DFT results

LaAsS (#62) by r2SCAN => shear modulus 44 GPa, Young's modulus 109 GPa
LiAlGe2P4 (#82) by r2SCAN => shear modulus 42 GPa, Young's modulus 106 GPa
Y2Pd2O7 (#227) by r2SCAN+rVV10 => shear modulus 102 GPa, Young's modulus 262 GPa
Sr3B2N4 (#221) by r2SCAN => shear modulus 38 GPa, Young's modulus 97 GPa
La12CoNi9Ir2Al12 (#157) by r2SCAN+rVV10 => shear modulus 35 GPa, Young's modulus 93 GPa
ThPt5Si (P4/mmm) by r2SCAN => shear modulus 48 GPa, Young's modulus 133 GPa
BaGe4O9 (#30) by r2SCAN => shear modulus 46 GPa, Young's modulus 118 GPa
Li8MgNi (#99) by r2SCAN => shear modulus 9 GPa, Young's modulus 24 GPa
Ta4HgBi2 (I4/mmm) by r2SCAN => shear modulus 27 GPa, Young's modulus 68 GPa
CsCa2La2BiFe2TiO12 (#2) by r2SCAN => shear modulus 31 GPa, Young's modulus 76 GPa
La2BeGeO6 (#225) by r2SCAN => shear modulus 102 GPa, Young's modulus 261 GPa
BaSnO3 (P63/mmc) by r2SCAN => shear modulus 61 GPa, Young's modulus 155 GPa; vs expt.: BaSnO3 (Pm-3m): shear modulus 99.9 GPa (ceramic, 298 K, 95% dense); BaSnO3 (cubic, Pm-3m): Young's modulus 244 GPa (ceramic, 298 K, about 95% dense)
Ti3N4 (#221) by r2SCAN+rVV10 => shear modulus 162 GPa, Young's modulus 405 GPa
KVO2 (#12) by r2SCAN+U => shear modulus 72 GPa, Young's modulus 180 GPa
Mg4Cd10SnTe16 (I-42m) by r2SCAN+rVV10 => shear modulus 13 GPa, Young's modulus 34 GPa
Ta8Pt2C7 (#123) by r2SCAN => shear modulus 150 GPa, Young's modulus 386 GPa